Calculated properties

LDA predicts that ordered PdGe₀.₅Si₀.₅ (Pmn2₁) (+1.5% biaxial strain in the (001) plane) has a volume of 15.2 Å³ per atom.

PBE predicts that ordered Sn₀.₅Ge₀.₂₅Si₀.₂₅O₂ (Cmm2) has a lattice constant a of 6.486 Å, a lattice constant b of 6.502 Å, a lattice constant c of 6.068 Å, a density of 6.050 g/cm³ and a mean distance to the nearest neighbour of 1.891 Å.